(001)-oriented silicon with an otherwise bare 2×1 surface and rebonded SB step edges, reaction GeH3* → GeH2* + H* (decomposition of an adsorbed fragment; the group's H moves to a surface Si atom that is two bonds from its site, and its Ge atom bonds to a surface Si atom that is bonded to its site) at two neighbouring rebonded atoms at a step's foot (Si-GeH3 and Si-H), 4.73 nm² cell
functional: r2SCAN+rVV10
remark: a bare dimer is flat rather than buckled in some state; its electronic state is in doubt; the steps were kept buckled, though a level form with spins is lower in some methods
H-Si bond length of the newly formed bond in the product: 1.49 Å
Ge-Si bond length of the newly formed bond in the product: 2.39 Å